Computed values

With SevenNet-l3i5 (machine-learned potential), we obtain for Pd4Ni (space group I4/m) an atomic volume of 15 Å³/atom.